Simulation summary

| Formula | Symmetry | System | Functional | Remark | Result |
|---|---|---|---|---|---|
| LiMgIrGe | F-43m, No. 216 | wavelength: 532, thickness: 10 | PBEsol, for the best-conducting or the mean polarisation | above a zero of ε1 at 1.98 eV that is too damped to count | energy of the lowest plasmon for the best-conducting or the mean polarisation 18.18 eV |
| Ba2TaO4 | I4/mmm, No. 139 | - | r²SCAN, for the best-conducting or the mean polarisation | - | energy of the lowest plasmon for the best-conducting or the mean polarisation 1.96 eV |
| BaMgNi4P4 | P4/mmm, No. 123 | - | r²SCAN, for the best-conducting or the mean polarisation | above a zero of ε1 at 1.86 eV that is too damped to count | energy of the lowest plasmon for the best-conducting or the mean polarisation 16.86 eV |
| BaMo2N4 | P6322 | wavelength: 555, thickness: 200 | PBEsol, for the best-conducting or the mean polarisation | above a zero of ε1 at 0.28 eV that is too damped to count | energy of the lowest plasmon for the best-conducting or the mean polarisation 11.70 eV |
| PdAu2Al6 | Immm | - | r²SCAN, for the best-conducting or the mean polarisation | - | energy of the lowest plasmon for the best-conducting or the mean polarisation 2.46 eV |
| TiOsP | P-62m, No. 189 | - | r²SCAN, for the best-conducting or the mean polarisation | - | energy of the lowest plasmon for the best-conducting or the mean polarisation 23.39 eV |
| InTe2 | P-3m1, No. 164 | - | r²SCAN+rVV10, for the best-conducting or the mean polarisation | - | energy of the lowest plasmon for the best-conducting or the mean polarisation 15.31 eV |
| LiMgPd | P4/nmm, No. 129 | - | r²SCAN, for the best-conducting or the mean polarisation | - | energy of the lowest plasmon for the best-conducting or the mean polarisation 7.88 eV |
| CaTl2Pb | P4/mmm, No. 123 | - | r²SCAN, for the best-conducting or the mean polarisation | - | energy of the lowest plasmon for the best-conducting or the mean polarisation 11.03 eV |
| Li7TlSe2 | I4/mmm, No. 139 | - | r²SCAN+rVV10, for the best-conducting or the mean polarisation | - | energy of the lowest plasmon for the best-conducting or the mean polarisation 1.76 eV |
| In2TeBr | R-3m | - | r²SCAN, for the best-conducting or the mean polarisation | - | energy of the lowest plasmon for the best-conducting or the mean polarisation 1.33 eV |
| SrPtP | P63/mmc | - | r²SCAN+rVV10, for the best-conducting or the mean polarisation | - | energy of the lowest plasmon for the best-conducting or the mean polarisation 3.45 eV |
| KMo3Te3 | P6_3/m, No. 176 | wavelength: 633, thickness: 10 | r²SCAN+rVV10, for the best-conducting or the mean polarisation | - | energy of the lowest plasmon for the best-conducting or the mean polarisation 0.66 eV; photon energy at which transitions between bands give an ε2 of 1 for the best-conducting or the mean polarisation 1.37 eV |
| ordered Hg0.5Cd0.5 | P6/mmm, No. 191 | - | r²SCAN+rVV10, for the best-conducting or the mean polarisation | - | energy of the lowest plasmon for the best-conducting or the mean polarisation 7.16 eV |
| SrMg2Cd2 | I4/mmm | wavelength: 282, thickness: 10 | r²SCAN+rVV10, for the best-conducting or the mean polarisation | - | energy of the lowest plasmon for the best-conducting or the mean polarisation 8.74 eV |
| NaMg2Au | Fm-3m, No. 225 | - | r²SCAN, for the best-conducting or the mean polarisation | - | energy of the lowest plasmon for the best-conducting or the mean polarisation 2.28 eV |
| Ba2As | I4/mmm, No. 139 | - | r²SCAN+rVV10, for the best-conducting or the mean polarisation | - | energy of the lowest plasmon for the best-conducting or the mean polarisation 9.26 eV |
| BaRhSi | Pnma, No. 62 | - | r²SCAN, for the best-conducting or the mean polarisation | - | energy of the lowest plasmon for the best-conducting or the mean polarisation 10.81 eV |
| CaMgPb2 | P4/mmm | - | r²SCAN, for the best-conducting or the mean polarisation | - | energy of the lowest plasmon for the best-conducting or the mean polarisation 12.06 eV |
| Li2CuSi2 | I4_1/amd, No. 141 | wavelength: 633, thickness: 10 | r²SCAN, for the best-conducting or the mean polarisation | - | energy of the lowest plasmon for the best-conducting or the mean polarisation 16.07 eV |
| SrPt2Al2 | I4/mmm, No. 139 | wavelength: 633, thickness: 10 | PBEsol, for the best-conducting or the mean polarisation | - | energy of the lowest plasmon for the best-conducting or the mean polarisation 14.46 eV |
| Li5Pt3Sb3 | P6_3/mmc, No. 194 | - | r²SCAN, for the best-conducting or the mean polarisation | above a zero of ε1 at 2.77 eV that is too damped to count | energy of the lowest plasmon for the best-conducting or the mean polarisation 15.52 eV |
| Li3Pd2Bi2 | R3m, No. 160 | wavelength: 633, thickness: 10 | PBEsol, for the best-conducting or the mean polarisation | - | energy of the lowest plasmon for the best-conducting or the mean polarisation 2.33 eV |
| AcCu2Al2 | I4/mmm | - | r²SCAN, for the best-conducting or the mean polarisation | - | energy of the lowest plasmon for the best-conducting or the mean polarisation 12.67 eV |